{"compound": "NiAl", "space_group": "Pm-3m", "system": "F at a vacancy of Ni near Ni on Al's site", "method": "RPBE + defect scattering theory", "remark": "not checked against measurements; another form has nearly the same energy", "residual resistivity in the dilute limit [μΩ cm per at.%]": 13.9}